| crystal | space group | case | theory | remark | result |
|---|---|---|---|---|---|
| amorphous In-Ga-Zn oxide (In:Ga:Zn = 3:1:2) | - | O atom (bonded to 2 In and 2 Zn; 3.37 Å from the defect) (the higher in coupling of 2 such) at an O vacancy holding one H (charge +1; as H on metal; the missing O was bonded to 3 In; nearest metals In at 2.1 Å, In at 2.2 Å, In at 2.6 Å, Zn at 3.3 Å and Zn at 3.5 Å) | LAK on r2SCAN geometries | such values missed their lab check; a learned potential made the glass; the sign means little, as η is near 1 | ¹⁷O quadrupole coupling C_Q (eQV_zz/h) 2.22 MHz |
| amorphous In-Zn mixed oxide with a molar In-to-Zn ratio of 1:2 | - | O atom (bonded to 4 In; 3.19 Å from the defect) at an O vacancy (charge 0; the missing O was bonded to 3 In and 1 Zn; nearest metals In at 1.2 Å, Zn at 2.1 Å, In at 2.3 Å, In at 3.1 Å and In at 3.2 Å) | DFT (r2SCAN) | such values missed their lab check; a learned potential made the glass; the structure isn't a minimum in HSE06 | ¹⁷O quadrupole coupling C_Q (eQV_zz/h) 4.58 MHz; electric-field-gradient (EFG) asymmetry η 0.50 |
| gaseous InF2I | - | - | ωB97X-D3(BJ) | - | total dipole moment 2.65 D |
| reaction Rh(EtCp)(cod)* → Rh(cyclo[C(CHCH3)CHCHCHCH])(cod)* + H* on Rh(111) precovered with 1.3 (EtCp) per nm² | - | 1.57 nm² cell, cod: 1,5-cyclooctadiene | RPBE//rev-vdW-DF2 | - | change in apparent activation energy relative to the clean surface, both measured from the gas phase 0.68 eV |
| reaction tmm* → CH2C(CH)CH2* + H* on Mo/N-terminated β-Mo2N(001) | - | tmm: trimethylenemethane | harmonic transition-state theory on RPBE//rev-vdW-DF2 | the program warned about an electronic state | log10 of the forward rate constant in s⁻¹ at 200 °C 7.0; log10 of the forward rate constant in s⁻¹ at 300 °C 8.0; log10 of the forward rate constant in s⁻¹ at 400 °C 8.7; lg(k_rev/s⁻¹) at 300 °C, site-normalised, unit coverages 7.2 |
| O_3≡Si• defect near the SiO2/Si(001) interface (model 2) | - | 2.6 Å into the amorphous SiO2 from interface 1, total charge 0, reaction: Si-H → bare Si + H on a nearby anion | HISS + transition-state theory with a kT/h prefactor | one path at one site in one model; the same calculation in HSE06 missed its lab check | decadic logarithm of the forward rate constant in 1/s, corrected for zero-point energy, at 125 °C -35.6; decadic logarithm of the forward rate constant in 1/s, corrected for zero-point energy, at 400 °C -15.6 |
| the reaction CNH* → CN* + H* on Co/Si-terminated CoSi2(110) | - | - | RPBE//rev-vdW-DF2 | - | forward barrier Ea,fwd, referenced to the adsorbed reactant 1.00 eV |
| bare Al(111) slab | - | Cl atom (bonded to Hf; one of 2 alike) of intact adsorbed HfCl4, adsorbed at a surface density of 0.91 × 10¹⁴ per cm² | r2SCAN ΔSCF on r2SCAN+rVV10 geometries | not checked against measurements | Cl 2p3/2 binding energy shift relative to Cl bonded to Hf in gas-phase HfCl4 (work function of the adsorbate-free surface added) -3.49 eV; ΔBE_initial(Cl 2p3/2) vs. Cl bonded to Hf in HfCl4(g), with Φ of the adsorbate-free surface added -1.33 eV; Cl 2p3/2 BE shift due to final-state effects, referenced to Cl bound to Hf in HfCl4 vapor (WF of the adsorbate-free surface added to the BE) -2.16 eV |
| α-cristobalite SiO2(101) with 4.9 single silanols per nm² | - | reaction O-Hf(NEtMe)3* + N2H4 → O-Hf(NEtMe)2(NHNH2)* + HNEtMe (co-reactant's ligand exchange; following O-H* + Hf(NEtMe)4 → O-Hf(NEtMe)3* + HNEtMe; the grafted Hf is bonded to one O and one OH of the surface), 1.63 nm² cell | ωB97M-V//r2SCAN+rVV10 | r2SCAN+rVV10 missed its lab check on barriers; a barrierless path may exist; a higher saddle may lie on the way; a lower path may exist | activation barrier relative to the adsorbed state 1.25 eV; ETS relative to separated reactants 0.26 eV |
| zinc-blende boron nitride | - | P substitutional on B, neutral, defect concentration 1 × 10²⁰ cm⁻³ | PBEsol (partly with r2SCAN force constants) + T-matrix and Boltzmann transport | the same calculation in r2SCAN missed its lab check; from a small supercell, whose images affect the defect strongly | average phonon-defect scattering rate at 3 THz 0.41 ns⁻¹; average phonon-defect scattering rate at 4 THz 1.6 ns⁻¹; average phonon-defect scattering rate at 6 THz 19 ns⁻¹; average phonon-defect scattering rate at 8 THz 190 ns⁻¹; average phonon-defect scattering rate at 12 THz 170 ns⁻¹; average phonon-defect scattering rate at 16 THz 140 ns⁻¹ |
| NO adsorbed on silicon (100)-(2×1) terminated with one F per dimer atom | - | coverage 0.85 per nm², reacted: its N on 2 Si, its O on 1 Si, inserted into a surface bond, and in the surface 2 Si-Si bonds opened | r2SCAN+rVV10 | not checked against measurements; other products may be lower | reactive adsorption energy from the gas (negative if exothermic) -2.06 eV |
| aqueous half-reaction [SnF3(OH)(H2O)2] + 2 e⁻ ⇌ [SnF3(OH)]²⁻ + 2 H2O | - | - | ωB97M-V/SMD//B3LYP-D4 with no outer waters and a literature proton hydration energy | this method missed its lab check; the method's mean absolute error on like measurements is 0.49 V | standard reduction potential E° versus the standard hydrogen electrode -0.20 V |
| wurtzite AlN containing 25 at.% scandium relative to total cations | - | (0001) film, -1% biaxial strain, one Al36Sc12N48 SQS, single-domain | DFT (LDA) | not checked against measurements | e33 2.15 C m⁻²; e31 -0.80 C m⁻²; e15 -0.36 C m⁻²; piezoelectric modulus e31,f of a laterally clamped film -1.96 C m⁻² |
| amorphous TiO2 surface with an OH density of 4.1 nm⁻² | - | reaction Mo(cht)(CO)3 → Mo(cht)(CO)2* + CO (Mo(cht)(CO)3 = tricarbonyl(cycloheptatriene)molybdenum), 1.46 nm² surface unit cell | HSE06-D3(BJ)//r2SCAN+rVV10 | not checked against measurements; one patch of a glass that a learned potential made | ΔE, separated reactants → adsorbed products -0.04 eV; ΔE_rxn (separated reactants → separated products) 0.18 eV; desorption energy of the gaseous by-product 0.22 eV |
| gaseous [GaMe2Et]2 | - | - | PBE0-D3(BJ) | - | minimum Ga-C distance from the central atom to a ligand 1.964 Å; d_max(Ga-C), center to ligand 2.246 Å; IAO net atomic charge on the central gallium atom 0.81 e; q_Bader(Ga), central atom 1.31 e; r(M···M) between the two central atoms 2.562 Å |
| gas-phase dissociative ionization e⁻ + OMCTS → C8H23O4Si4 (SMILES [CH2][Si]1(C)O[Si](C)(C)O[Si](C)(C)O[Si](C)(C)O1) + H⁺ + 2 e⁻ | - | parent molecule: octamethylcyclotetrasiloxane | r2SCAN-D4//ωB97X-D3(BJ) | not checked against measurements | reaction threshold energy from thermochemistry at 0 K 17.74 eV |
| rhombohedral platinum cobalt oxide | R-3m, rhombohedral | r2SCAN-relaxed structure | r2SCAN + Boltzmann transport with a constant mean free path | this method missed its lab check; the mean Hall coefficient's sign depends on the scattering that is assumed; may not be converged; so anisotropic that a polycrystal's value can lie far from the mean; numerically unsure, as it hardly conducts in one direction | ordinary RH (B ∥ a, B → 0, 295 K) -1.65 ×10⁻¹⁰ m³/C; ordinary Hall coefficient R0 in the low-field limit (T = 295 K, H ∥ c, negative for electrons) -1.74 ×10⁻¹⁰ m³/C; ordinary Hall coefficient R0 in the weak-field limit at 295 K, averaged over directions (negative for electron-like carriers) -1.68 ×10⁻¹⁰ m³/C |
| low-density non-crystalline InGaZnO4 (mass density 5.24 g/cm³) | - | O atom (bonded to 1 In, 1 Ga and 1 Zn; 3.10 Å from the defect) at an O vacancy (charge 0; the missing O was bonded to 2 In and 1 Ga; nearest metals In at 2.4 Å, In at 2.5 Å, Ga at 3.1 Å, Ga at 3.4 Å and In at 3.5 Å) | DFT (r2SCAN) | not checked against measurements; a learned potential made the glass; with the core hole its sign may differ | initial-state O 1s core-level binding energy shift relative to the O average in the defect-free film 0.26 eV; O 1s BE shift (initial state only, same atom, defective minus pristine) 0.39 eV |
| W native oxide (a-WO3 model, OH coverage 4.1 nm⁻²) versus a-HfO2 (OH coverage 6.7 nm⁻²) | - | initial uptake of tetrakis(dimethylamido)hafnium after the inhibitor acetylacetone (enol) (100 Pa; a layer with a one-molecule gap in each cell wherever it stays), at 10 Pa precursor | transition-state theory on HSE06-D3(BJ)//r2SCAN+rVV10 (no better than guessing on published processes) | r2SCAN+rVV10 missed its lab check on sticking probabilities; first steps on ideal surfaces, not a film's selectivity; one patch of a glass that a learned potential made; the limits are for a further step that takes 1 s or no time; this approach missed its lab check on selectivity; uptake on HfO2 is rough; uptake on oxidised W is rough | lower bound of log10 of the oxidized-W-to-HfO2 uptake-rate ratio at 150 °C 7.1; lower bound of log10 of the oxidized-W-to-HfO2 uptake-rate ratio at 250 °C 7.8; lower bound of log10 of the oxidized-W-to-HfO2 uptake-rate ratio at 350 °C 8.2; upper limit of the base-10 logarithm of the uptake rate on oxidised tungsten relative to HfO2 at 150 °C 17.8; upper limit of the base-10 logarithm of the uptake rate on oxidised tungsten relative to HfO2 at 250 °C 17.3; upper limit of the base-10 logarithm of the uptake rate on oxidised tungsten relative to HfO2 at 350 °C 16.2 |
| the reaction BBB* → B2* + B* on Ir(111) | - | - | r2SCAN+rVV10//rev-vdW-DF2 | not checked against measurements | ΔE_rxn (species adsorbed separately) -0.18 eV |
| α-trisilicon tetranitride | P31c, trigonal | Zn interstitial, optimal growth conditions for doping, Zn at 0 eV on a chemical-potential scale where the pure element is 0 | r2SCAN with HSE06 band edges | a lower state may be missing; the guest may have taken a host atom's site; an unsure finite-size correction; not checked against measurements | formation energy (charge -3, Fermi level at VBM) 20.39 eV; formation energy (charge -4, Fermi level at VBM) 26.20 eV |
| hydrogenated amorphous silicon carbide (SiC:H) with 42% H (modelled as Si40C44H60) | - | reaction Si-CH3 + HCl → Si-Cl + CH4 of one molecule with one Si-CH3 bond, at one 1.88 Å bond picked for a low transition state and as typical, with the attacked Si bonded to 4 C, and the leaving C to 3 H and 1 Si at angles of 106°, 108° and 120° to the bond | PBE0-D3(BJ) on r2SCAN+rVV10 geometries | barely checked against measurements; the glass is a bond-switching model; probably about 0.2 eV too low, to judge by coupled cluster on molecules; a higher saddle may lie on the way | relative TS energy ΔETS (w.r.t. the gas-phase reactant and guest-free glass) 1.17 eV; ΔE‡ relative to the molecule's lowest minimum beside the bond 0.98 eV |
| first intermediate in the aqueous cleavage of the Si-O bond of Si(OH)-O at a corner of the prism Si6O9, on the edge between its two triangles, whose other corners bear H (a cluster model of SiO2) by acid hydrolysis with H3O⁺ | - | 3 further explicit waters, etchant at 1 mol/L, associative path; at this point: adduct | ωB97M-V/SMD//B3LYP-D4 | - | Wiberg index of the scissile Si–O bond to the leaving group 0.67; IAO net charge q(Si) of the central atom 1.89 e; charge of the departing O atom in the intrinsic atomic orbital basis -1.01 e |
| aniline adsorbed on a free sheet of graphene | - | molecularly adsorbed at 0.77 per nm² | RPBE-D3//r2SCAN+rVV10 | - | electronic adsorption energy ΔE_ads, exothermic negative -0.51 eV |
| gaseous InCl2(dmae) | - | dmae: 2-dimethylaminoethoxo | PBE0-D3(BJ) | - | In-Cl bond length (central atom to ligand) 2.331 Å; In-O bond length (central atom to ligand) 2.012 Å; In-N bond length (central atom to ligand) 2.297 Å; IAO net atomic charge on the central indium atom 1.07 e; q_Bader(In), central atom 1.72 e |
| gallium mononitride | - | pair made of a Fe substitutional on Ga and a N vacancy defect, charge +3, spin 5/2, about C3v symmetry, nucleus: Ga with 4 N at 1.93 to 1.97 Å, 3.29 Å from the atom with the most spin, mean of 6 alike | hybrid DFT (HSE06) | the isotropic part lacks core polarization | principal value of A(⁶⁹Ga) closest to zero 7.73 MHz; middle principal value of A(⁶⁹Ga) by magnitude 8.25 MHz; largest-magnitude principal value of the ⁶⁹Ga hyperfine tensor 12.0 MHz |
| surface reaction CH3NCH2(ads) + O(ads) → CH3NCH(ads) + OH(ads) on Mo(110) | - | - | harmonic transition-state theory on optB88-vdW//rev-vdW-DF2 | the same calculation in rev-vdW-DF2 missed its lab check on barriers; a lower path, on which other bonds change too, may exist | 200 °C forward rate constant per site at unit coverages, log10(k/s⁻¹) -2.9; 300 °C forward rate constant per site at unit coverages, log10(k/s⁻¹) -0.1; 400 °C forward rate constant per site at unit coverages, log10(k/s⁻¹) 1.8; lg(k_rev/s⁻¹) at 300 °C, site-normalised, unit coverages 4.0 |
| EtCOOH adsorbed on 4H-SiC(0001), with one OH on each top Si atom | - | molecularly adsorbed at 1.02 per nm² | rev-vdW-DF2//r2SCAN+rVV10 | not checked against measurements; an idealized termination | electronic adsorption energy ΔE_ads, exothermic negative -0.60 eV |
| elementary step Si3H8* + * → SiH3SiH2* + SiH3* on tetragonal WSi2(112) with Si termination | - | - | r2SCAN+rVV10//rev-vdW-DF2 | the same calculation in rev-vdW-DF2 missed its lab check | forward barrier Ea,fwd, referenced to the adsorbed reactant 0.44 eV; transition-state energy relative to the gas-phase reactant -0.08 eV |
| CH3CH* fragmentation step giving CH3* + CH* on an Co(0001) slab | - | - | RPBE//rev-vdW-DF2 | not checked against measurements | ΔE_rxn (species adsorbed separately) 0.09 eV |
| TaN(001)/amorphous Al2O3/TaN(001) with an excess of 4.8 O atoms nm⁻² | - | Ta atom (bonded to 6 N at 2.18 to 2.34 Å and 2 Ta at 2.77 to 2.82 Å; 2.3 Å into the electrode from the electrode's outer plane) in a stack | r2SCAN ΔSCF | atoms' shifts narrowly missed their lab check; one small model of the interface; the stack has a lower, rebuilt form | Ta 4f binding-energy shift from gaseous TaF5 (Fermi-level reference for the solid, vacuum-level reference for the gas) -12.10 eV; Ta 4f core-level shift (CLS) with respect to the mean line inside the electrode -0.36 eV |
| monoclinic HfO2 | P21/c | Co on Hf's site, net spin 4 μB at charge -1 and 3 μB at charge -2 | DD-r2SCAN | from an extrapolated curve; such barriers missed their lab check, and real ones can be far lower | classical thermal barrier for electron capture from the 1D configuration-coordinate model, starting charge state -1 2.25 eV |